[PBE0-D3(BJ)//ωB97X-D3(BJ)] I-loss channel forming CFI⁻ in DEA to gaseous CFI2 (remark: not checked against measurements): 0 K thermochemical limit for the reaction = -0.01 eV
[PBE0-D3(BJ)//ωB97X-D3(BJ)] gas-phase ion-pair formation e⁻ + AlH2(vinyl) → AlH(vinyl)⁺ + H⁻ + e⁻ (remark: not checked against measurements): 0 K thermochemical limit for the reaction = 9.55 eV
[B2GP-PLYP-D3(BJ)//ωB97X-D3(BJ)] the gas-phase dissociative electron attachment e⁻ + CN → N + C⁻, parent molecule: cyano radical (remark: not checked against measurements): 0 K thermochemical limit for the reaction = 6.28 eV
[ωB97M-V//ωB97X-D3(BJ)] gas-phase ion-pair formation e⁻ + Si(nPr) → Si⁻ + nPr⁺ (rearranged) + e⁻ (remark: not checked against measurements): 0 K thermochemical limit for the reaction = 8.67 eV
[PBE0-D3(BJ)//ωB97X-D3(BJ)] gas-phase dissociative ionization e⁻ + MoCp2Cl → MoCpCl + Cp⁺ + 2 e⁻ (remark: not checked against measurements): 0 K thermochemical limit for the reaction = 11.74 eV
[B2GP-PLYP-D3(BJ)//ωB97X-D3(BJ)] gas-phase dissociative electron attachment e⁻ + ZrCpMe2 → ZrCpMe⁻ + CH3 (remark: not checked against measurements; a ground state's spin is unsure): 0 K thermochemical limit for the reaction = 2.56 eV
[r2SCAN-D4//ωB97X-D3(BJ)] the gas-phase dissociative electron attachment e⁻ + IrF2Cl2 → IrFCl2 + F⁻ (remark: not checked against measurements): 0 K thermochemical limit for the reaction = 0.52 eV
[ωB97M-V//ωB97X-D3(BJ)] the gas-phase dissociative ionization e⁻ + PdCl2(PMe3) → PdCl(PMe3) + Cl⁺ + 2 e⁻ (remark: not checked against measurements): 0 K thermochemical limit for the reaction = 16.18 eV
[PBE0-D3(BJ)//ωB97X-D3(BJ)] gas-phase dissociative ionization e⁻ + RhCp(CO)2 → RhCp(CO)⁺ + CO + 2 e⁻ (remark: not checked against measurements): 0 K thermochemical limit for the reaction = 9.21 eV
[r2SCAN-D4//ωB97X-D3(BJ)] gas-phase dissociative electron attachment e⁻ + Ta(NtBu)(NEt2) → Ta(NtBu)⁻ + NEt2 (remark: not checked against measurements): 0 K thermochemical limit for the reaction = 3.12 eV
[B2GP-PLYP-D3(BJ)//ωB97X-D3(BJ)] gas-phase dissociative electron attachment e⁻ + MnMe(CO) → MnMe⁻ + CO (remark: not checked against measurements; spin-contaminated; a structure keeps a stray imaginary mode): 0 K thermochemical limit for the reaction = -0.32 eV
[r2SCAN-D4//ωB97X-D3(BJ)] H⁻ + La channel in DEA to gaseous LaH (remark: not checked against measurements; includes a large, rough spin-orbit shift; an atom's spin-orbit lowering may be too small): 0 K thermochemical limit for the reaction = 1.95 eV
[PBE0-D3(BJ)//ωB97X-D3(BJ)] gas-phase dissociative ionization e⁻ + ScCl2(SMe) → ScCl2 + SMe⁺ + 2 e⁻ (remark: not checked against measurements): 0 K thermochemical limit for the reaction = 12.85 eV
[PBE0-D3(BJ)//ωB97X-D3(BJ)] gas-phase NH3⁺ formation via e⁻ + TaCl5(NH3) → TaCl5 + NH3⁺ + 2e⁻ (remark: not checked against measurements): 0 K thermochemical limit for the reaction = 11.21 eV
[CCSD(T)//ωB97X-D3(BJ)] dissociative attachment process e + InCl2Br → Cl⁻ + InClBr in the gas phase (remark: not checked against measurements): 0 K thermochemical limit for the reaction = 0.14 eV
[PBE0-D3(BJ)//ωB97X-D3(BJ)] gas-phase dissociative ionization e⁻ + BMe2(NHtBu) → BMe2 + NHtBu⁺ (rearranged) + 2 e⁻ (remark: not checked against measurements): 0 K thermochemical limit for the reaction = 10.27 eV
[r2SCAN-D4//ωB97X-D3(BJ)] formation of the Ta(NH2)2⁺/NH2⁻ ion pair in electron collisions with free Ta(NH2)3 molecules (remark: not checked against measurements; a ground state's spin is unsure): 0 K thermochemical limit for the reaction = 9.83 eV
[CCSD(T)//ωB97X-D3(BJ)] gas-phase ion-pair formation e⁻ + TeH(tBu) → Te(tBu)⁺ + H⁻ + e⁻ (remark: not checked against measurements): 0 K thermochemical limit for the reaction = 9.98 eV
[PBE0-D3(BJ)//ωB97X-D3(BJ)] electron-induced loss of a singly charged fluorine cation from gas-phase RhF6 leaving neutral RhF5 and 2 free electrons (remark: not checked against measurements): 0 K thermochemical limit for the reaction = 19.36 eV
[CCSD(T)//ωB97X-D3(BJ)] electron-induced loss of a singly charged chlorine cation from gas-phase PCl3 leaving neutral PCl2 and 2 free electrons (remark: not checked against measurements): 0 K thermochemical limit for the reaction = 16.12 eV
[r2SCAN-D4//ωB97X-D3(BJ)] gas-phase dissociative electron attachment e⁻ + FeCpH(CO)2 → FeCp(CO)2⁻ + H (remark: not checked against measurements; the double hybrid and the other functionals disagree): 0 K thermochemical limit for the reaction = 1.29 eV
[B2GP-PLYP-D3(BJ)//ωB97X-D3(BJ)] gas-phase dissociative electron attachment e⁻ + Ru(CO)3(NMe3) → Ru(CO)2(NMe3)⁻ + CO (remark: not checked against measurements): 0 K thermochemical limit for the reaction = 1.00 eV
[B2GP-PLYP-D3(BJ)//ωB97X-D3(BJ)] gas-phase dissociative electron attachment e⁻ + Zr(CF3)(OMe)3 → Zr(OMe)3 + CF3⁻ (remark: not checked against measurements): 0 K thermochemical limit for the reaction = 1.59 eV
[PBE0-D3(BJ)//ωB97X-D3(BJ)] formation of the Fe(CO)⁺/Br⁻ ion pair in electron collisions with free FeBr(CO) molecules (remark: not checked against measurements): 0 K thermochemical limit for the reaction = 7.73 eV
[B2GP-PLYP-D3(BJ)//ωB97X-D3(BJ)] the gas-phase dissociative ionization e⁻ + IrFCl2 → IrFCl + Cl⁺ + 2 e⁻ (remark: not checked against measurements): 0 K thermochemical limit for the reaction = 15.39 eV
[CCSD(T)//ωB97X-D3(BJ)] gas-phase electron-impact dissociative ionization W(N2) + e⁻ → W⁺ + N2 + 2e⁻ (remark: not checked against measurements; a ground state's spin is unsure): 0 K thermochemical limit for the reaction = 8.18 eV
[r2SCAN-D4//ωB97X-D3(BJ)] dissociative electron ionization of gaseous GeH2I to a weakly bound GeH2⁺ complex plus I and 2e⁻ (remark: not checked against measurements): 0 K thermochemical limit for the reaction = 11.00 eV
[CCSD(T)//ωB97X-D3(BJ)] gas-phase dissociative ionization e⁻ + SnMeI → SnMe + I⁺ + 2 e⁻ (remark: not checked against measurements): 0 K thermochemical limit for the reaction = 13.00 eV
[CCSD(T)//ωB97X-D3(BJ)] the gas-phase ion-pair formation e⁻ + MoCl2(NH2) → MoCl(NH2)⁺ + Cl⁻ + e⁻ (remark: not checked against measurements): 0 K thermochemical limit for the reaction = 8.34 eV
[r2SCAN-D4//ωB97X-D3(BJ)] gas-phase dissociative electron attachment e⁻ + Sb(NMe2)2 → Sb(NMe2) + NMe2⁻ (remark: not checked against measurements; a ground state's spin is unsure): 0 K thermochemical limit for the reaction = 1.49 eV
[ωB97M-V//ωB97X-D3(BJ)] dissociative ionization of gas-phase PtOF2 by electron impact to give PtOF⁺ + F + 2e⁻ (remark: not checked against measurements): 0 K thermochemical limit for the reaction = 13.53 eV
[B2GP-PLYP-D3(BJ)//ωB97X-D3(BJ)] gas-phase ion-pair formation e⁻ + AlMe2(NCO) → AlMe(NCO)⁺ + CH3⁻ + e⁻ (remark: not checked against measurements): 0 K thermochemical limit for the reaction = 10.34 eV